Simulation summary

When gaseous CH2I2 (name: diiodomethane) is calculated with ωB97M-V//ωB97X-D3(BJ), the C 2p share of the extra electron's orbital in the fragmented anion is 84 %, the I 5p share of the extra electron's orbital in the fragmented anion is 13 % and the root-mean-square radius of the extra electron's orbital in the fragmented anion is 1.4 Å.
When gaseous Pt(CO)2(OH2) (name: aquadicarbonylplatinum) is calculated with ωB97M-V//ωB97X-D3(BJ), the C 2p share of the extra electron's orbital in the fragmented anion is 61 %, the O 2p share of the extra electron's orbital in the fragmented anion is 24 %, the share of the extra electron's orbital in the fragmented anion that lies outside the free atoms' occupied shells is 11 % and the root-mean-square radius of the extra electron's orbital in the fragmented anion is 2.4 Å.
We ran ωB97M-V//ωB97X-D3(BJ) on gaseous W(CO)5(NCMe) (name: (acetonitrile)pentacarbonyltungsten) and found that its C 2p share of the extra electron's orbital in the fragmented anion is 45 %, its W 5d share of the extra electron's orbital in the fragmented anion is 20 %, its O 2p share of the extra electron's orbital in the fragmented anion is 19 %, its W 6s share of the extra electron's orbital in the fragmented anion is 5 %, its share of the extra electron's orbital in the fragmented anion that lies outside the free atoms' occupied shells is 7 % and its root-mean-square radius of the extra electron's orbital in the fragmented anion is 2.2 Å.
When gaseous Ni(CO)3(OH2) (name: aquatricarbonylnickel) is calculated with ωB97M-V//ωB97X-D3(BJ), the C 2p share of the extra electron's orbital in the fragmented anion is 61 %, the O 2p share of the extra electron's orbital in the fragmented anion is 25 %, the share of the extra electron's orbital in the fragmented anion that lies outside the free atoms' occupied shells is 10 % and the root-mean-square radius of the extra electron's orbital in the fragmented anion is 2.3 Å.
We ran ωB97M-V//ωB97X-D3(BJ) on gaseous Si(OMe)3(StBu) (name: (tert-butanethiolato)trimethoxysilane) and found that its C 2p share of the extra electron's orbital in the fragmented anion is 71 %, its H 1s share of the extra electron's orbital in the fragmented anion is 23 %, its S 3p share of the extra electron's orbital in the fragmented anion is 4 % and its root-mean-square radius of the extra electron's orbital in the fragmented anion is 1.8 Å.
We ran ωB97M-V//ωB97X-D3(BJ) on gaseous GaMe3(SMe2) (name: (dimethyl sulfide)trimethylgallium) and found that its C 2p share of the extra electron's orbital in the fragmented anion is 97 % and its root-mean-square radius of the extra electron's orbital in the fragmented anion is 1.2 Å.
When gaseous Ru(C2Me2)(CO)4 (name: (2-butyne)tetracarbonylruthenium) is calculated with ωB97M-V//ωB97X-D3(BJ), the C 2p share of the extra electron's orbital in the fragmented anion is 42 %, the Ru 4d share of the extra electron's orbital in the fragmented anion is 20 %, the O 2p share of the extra electron's orbital in the fragmented anion is 19 %, the C 2s share of the extra electron's orbital in the fragmented anion is 9 %, the share of the extra electron's orbital in the fragmented anion that lies outside the free atoms' occupied shells is 7 % and the root-mean-square radius of the extra electron's orbital in the fragmented anion is 2.1 Å.